Computed values

orthorhombic Cr4N [Fdd2] by GAM → electronic density of states near the Fermi level (within about 0.2 eV) 1.104 states/eV per atom